Relaxed structures from a DFT study of P on Zn's site in MgZnSe2 (P-4m2)

They can include metastable forms and reference structures, such as a clean host or a free molecule. Learned potentials proposed many of the starting structures, and made any amorphous part.

A periodic cell (Mg12PSe24Zn11, charge -3), relaxed in DD-RSH-CAM with forces of up to 0.13 eV/Å left:
48
Lattice="-4.0806 -8.1612 -5.8158 4.0806 -8.1612 5.8158 -8.1612 4.0806 5.8158" pbc="T T T"
Mg -4.121 -8.135 -5.744
Zn -6.287 -6.105 -2.894
Zn -1.943 -10.153 -2.705
Se -2.015 -8.087 -1.477
Se -6.339 -4.088 -1.475
Se -2.141 -4.099 -1.454
Se -1.87 -12.27 -1.392
Se -6.153 -8.135 -1.402
Mg -3.978 -12.296 0.011
Mg -0.072 -8.219 0.04
Mg -4.006 -8.129 -0.018
Mg -4.185 -3.955 -0.045
Mg -0.168 -4.04 0.034
Mg -8.182 -8.054 0.111
Mg -8.517 -3.777 0.062
Se -7.133 -1.91 1.232
Se -4.082 -6.027 1.442
P -9.529 -1.929 1.381
Se -0.009 -10.275 1.531
Se -4.135 -10.219 1.47
Se 0.016 -6.115 1.513
Se -8.226 -5.935 1.466
Se -0.218 -14.386 1.608
Se -3.89 -2.024 1.64
Se 0.146 -2.042 1.582
Zn -6.159 -5.955 2.765
Zn -6.184 -10.21 2.878
Zn -2.087 -10.25 2.9
Zn -2.05 -6.108 2.867
Zn 1.973 -10.261 3.037
Zn 2.015 -6.106 3.002
Zn -1.855 -1.988 2.978
Zn -5.86 -1.98 3.22
Se -6.214 -8.035 4.039
Se -6.319 -12.312 4.159
Se -2.178 -8.139 4.23
Se -1.978 -4.089 4.345
Se 1.946 -8.162 4.365
Se -6.099 -4.102 4.42
Se -6.164 0.094 4.476
Mg -4.371 -8.305 5.774
Mg -0.18 -8.255 5.829
Mg -4.032 -4.134 5.863
Mg -7.802 -8.369 6.01
Se -4.239 -6.205 7.271
Se -0.163 -6.189 7.307
Se -4.159 -2.037 7.293
Zn -2.224 -6.206 8.65
